{"formula": "R-3m YOF(0001) grown on Fm-3m Al(100)", "xc": "r2SCAN+rVV10", "remark": "this method missed its lab check", "bulk static dielectric constant of the film material along the film normal": 11.3, "optical dielectric constant of the film's bulk crystal along the film normal": 3.11}
{"formula": "Pnma YScO3(001) grown on Fm-3m Ag(110)", "xc": "r2SCAN+rVV10", "remark": "this method missed its lab check", "bulk static dielectric constant of the film material along the film normal": 23.9, "optical dielectric constant of the film's bulk crystal along the film normal": 4.44}
{"formula": "P4/nmm BiOCl(001) grown on P-6m2 WC(10-10)", "xc": "r2SCAN+rVV10", "remark": "this method missed its lab check", "bulk static dielectric constant of the film material along the film normal": 11.8, "optical dielectric constant of the film's bulk crystal along the film normal": 4.77}
{"formula": "P-1 HfZrO4(001) grown on Fm-3m Ni(110)", "xc": "r2SCAN+rVV10", "remark": "this method missed its lab check", "bulk static dielectric constant of the film material along the film normal": 15.5, "optical dielectric constant of the film's bulk crystal along the film normal": 4.53}
{"formula": "Aea2 Si2CN4(100) grown on Im-3m Ta(100)", "xc": "r2SCAN+rVV10", "remark": "this method missed its lab check", "bulk static dielectric constant of the film material along the film normal": 5.17, "optical dielectric constant of the film's bulk crystal along the film normal": 2.85}
{"formula": "Fm-3m ZrO2(110) (distorted by relaxation) grown on Fm-3m Al(110), which rearranged", "xc": "r2SCAN+rVV10", "remark": "this method missed its lab check", "bulk static dielectric constant of the film material along the film normal": 37.8, "optical dielectric constant of the film's bulk crystal along the film normal": 5.33}
{"formula": "Fm-3m BaF2(111) grown on Fm-3m NiSi2(111)", "xc": "r2SCAN+rVV10", "remark": "this method missed its lab check", "bulk static dielectric constant of the film material along the film normal": 7.33, "optical dielectric constant of the film's bulk crystal along the film normal": 2.30}
{"formula": "Pca21 HfO2(110) on Fm-3m Ag(110)", "xc": "r2SCAN+rVV10", "remark": "this method missed its lab check", "bulk static dielectric constant of the film material along the film normal": 20.6, "optical dielectric constant of the film's bulk crystal along the film normal": 4.78}
{"formula": "C2/m Al2O3(100) grown on Fm-3m Rh(110)", "xc": "r2SCAN+rVV10", "remark": "this method missed its lab check", "bulk static dielectric constant of the film material along the film normal": 8.03, "optical dielectric constant of the film's bulk crystal along the film normal": 3.01}
{"formula": "Fm-3m SrF2(111) grown on Fm-3m TiN(100)", "xc": "r2SCAN+rVV10", "remark": "this method missed its lab check", "bulk static dielectric constant of the film material along the film normal": 6.49, "optical dielectric constant of the film's bulk crystal along the film normal": 2.18}
{"formula": "Pca2_1 ZrO2(210) grown on I4_1/amd Mo2N(101), which rearranged", "xc": "r2SCAN+rVV10", "remark": "this method missed its lab check", "bulk static dielectric constant of the film material along the film normal": 22.7, "optical dielectric constant of the film's bulk crystal along the film normal": 5.02}
{"formula": "Pbam PbZrO3(001) (distorted by relaxation) grown on Fm-3m Ag(100)", "xc": "r2SCAN+rVV10", "remark": "this method missed its lab check", "bulk static dielectric constant of the film material along the film normal": 89.1, "optical dielectric constant of the film's bulk crystal along the film normal": 5.72}